{"compound": "MnFeNi", "space_group": "I4mm", "system": "(110) surface, 8.6 Å film", "method": "r2SCAN+rVV10", "remark": "doubtful: it includes the strain energy of another functional's geometry", "surface formation energy [J/m^2]": 1.4}
{"compound": "ordered Sc₀.₇₅In₀.₂₅N", "space_group": "No. 139", "system": "neutral V(Sc) defect (site 1 of 2), 32-atom cell, from the pure elements", "method": "PBE", "defect formation enthalpy ΔHf [eV]": 8.7}
{"compound": "Sn3Ge7", "space_group": "Cm", "system": "neutral Ge-on-Sn antisite (site 1 of 3), 30-atom cell, Sn-rich", "method": "PET-OMat-S (machine-learned potential)", "defect formation enthalpy ΔHf [eV]": -0.4}
{"compound": "BN", "system": "neutral B vacancy in a sheet, under +1.6% of biaxial strain in its plane, 32-atom cell, N-rich", "method": "PBEsol", "defect formation enthalpy ΔHf [eV]": 7.5}
{"compound": "Nb₂MoCN₂", "space_group": "No. 187", "method": "MACE-MPA-0 (machine-learned potential)", "formation energy per atom [eV atom⁻¹]": -0.6}
{"compound": "TiCrN₂", "space_group": "No. 174", "method": "PBEsol", "ρ [g/cm^3]": 5.755, "mean distance to the closest neighbouring atom [angstrom]": 1.961, "a [angstrom]": 4.896, "c [angstrom]": 5.332, "average distance from Cr to its 6 nearest neighbors [angstrom]": 1.995}
{"compound": "CoPtGe₂(100) slab", "space_group": "No. 31", "system": "3.6 Å film", "method": "MACE-MPA-0 (machine-learned potential)", "surface formation energy [J/m^2]": 1.0}
{"compound": "Ga₃As₂Bi", "space_group": "No. 1", "system": "Ge(Ga) defect (site 5 of 6), 1 in 12", "method": "PET-MAD-S 1.6 (machine-learned potential)", "energy of substitution [eV]": 0.9}
{"compound": "GaAlN2", "space_group": "P3m1", "method": "HSE06", "calculated largest gap near EF [eV]": 3.774, "calculated gap between the highest occupied and lowest unoccupied levels [eV]": 3.774}
{"compound": "PdPb₂Sn₂(100) slab", "space_group": "No. 13", "system": "12.0 Å film", "method": "PBEsol", "remark": "doubtful: it includes the strain energy of another functional's geometry", "surface formation energy [J/m^2]": 0.3}
{"compound": "LuRu₃C", "space_group": "No. 65", "system": "under +2.4% of biaxial strain in the (110) plane (on the ordered crystal's own axes)", "method": "r²SCAN", "electronic density of states near the Fermi level (within about 0.4 eV) [states/eV per atom]": 0.724}
{"compound": "Ga5AlP6", "space_group": "Cm", "system": "(010) surface, 11.5 Å film", "method": "HSE06@PBE", "CBM depth below vacuum [eV]": 4.1}
{"compound": "HfTaN₂(112̄0) slab", "space_group": "No. 187", "system": "7.5 Å film", "method": "LDA", "work function Φ [eV]": 3.9}
{"compound": "VCrBr₃Cl₃", "system": "nanosheet", "method": "PBEsol", "remark": "doubtful", "CBM depth below vacuum [eV]": 5.6}
{"compound": "zinc-blende SiGe", "space_group": "F-43m", "system": "(110) surface, 9.9 Å film, hydrogen-capped", "method": "HSE06@PBE", "CBM depth below vacuum [eV]": 3.2}
{"compound": "NiCu", "space_group": "C2/m", "system": "(100) surface, 12.1 Å film", "method": "vdW-DF-C09", "magnetization M [μB/atom]": 0.1}
{"compound": "BeNi3Al2", "space_group": "Cmmm", "method": "MACE-MPA-0 (machine-learned potential)", "K0 [GPa]": 173}
{"compound": "Li₂Na₅AgO₄", "space_group": "No. 12", "method": "MACE-MPA-0 (machine-learned potential)", "G_VRH [GPa]": 15.24, "Young's modulus (Voigt–Reuss–Hill average) [GPa]": 40.52, "ω_max(Γ) of the simulation cell [1/cm]": 508.9, "Poisson's ratio (Voigt–Reuss–Hill average)": 0.330, "longitudinal wave speed cL in a polycrystal [km s⁻¹]": 4.635, "S-wave velocity of the polycrystalline material [km s⁻¹]": 2.336}
{"compound": "Hf₂W₂C₃", "space_group": "No. 166", "system": "P(C) defect (next to 3 Hf and 3 W), 1 in 12", "method": "r2SCAN+SOC", "remark": "doubtful: it includes the strain energy of another functional's geometry", "energy of substitution [eV]": 1.6}
{"compound": "Sc₂Pt", "space_group": "No. 62", "method": "PBE", "electronic density of states near the Fermi level (within about 0.4 eV) [states/eV per atom]": 1.013}
{"compound": "NbSiC₂", "space_group": "No. 156", "system": "P(C) defect (site 5 of 6), 1 in 18", "method": "PBE", "remark": "doubtful: it includes the strain energy of another functional's geometry", "energy of substitution [eV]": 0.0}
{"compound": "zincblende cadmium sulphide", "space_group": "No. 216", "method": "PBEsol", "remark": "doubtful", "ε(0)": 10, "experimental value": "CdS (P63mc): static permittivity 9.5 (298 K)"}
{"compound": "titanium monosilicide", "space_group": "No. 65", "system": "Mg(Ti) defect, 1 in 16", "method": "r²SCAN", "energy of substitution [eV]": 1.6}
{"compound": "K₂NaTaNb₂O₉", "space_group": "No. 6", "method": "PBEsol", "remark": "doubtful", "hole effective mass (harmonic mean over directions) [m_0]": 1.522}
{"compound": "AlInGaPSb2", "space_group": "P21", "system": "neutral P vacancy, 24-atom cell, from the pure elements", "method": "r²SCAN", "defect formation enthalpy ΔHf [eV]": 3.0}
{"compound": "Ru₃Rh₄(100) slab", "space_group": "No. 12", "system": "13.4 Å film", "method": "PBE", "surface formation energy [J/m^2]": 2.6}
{"compound": "FeB-type lanthanum monosilicide(001) slab", "system": "11.9 Å film", "method": "PBE+D3(BJ)", "remark": "doubtful: it includes the strain energy of another functional's geometry", "surface formation energy [J/m^2]": 1.4}
{"compound": "CaNi₂Ge₂(100) slab", "space_group": "No. 139", "system": "8.1 Å film", "method": "PBE", "calculated bandgap energy [eV]": 0.0}
{"compound": "NbPt₂Al₃(110) slab", "space_group": "No. 26", "system": "11.2 Å film", "method": "PBE", "electronic density of states near the Fermi level (within about 0.2 eV) [states/eV per atom]": 0.555}
{"compound": "1T-titanium ditelluride", "system": "under -1.6% of biaxial strain in the (0001) plane", "method": "LDA", "electronic density of states near the Fermi level (within about 0.4 eV) [states/eV per atom]": 0.548}
{"compound": "In₄P₂AsSb", "space_group": "No. 8", "method": "PET-OMat-S (machine-learned potential)", "K0 [GPa]": 47}
{"compound": "Y₂ScAl₂InN₆", "space_group": "No. 12", "method": "LDA", "remark": "doubtful: it includes the strain energy of another functional's geometry", "ΔE_mix vs. C2/m Y₂Sc₃InN₆ and C2/m Y₂Al₃InN₆ [meV atom⁻¹]": 53.26}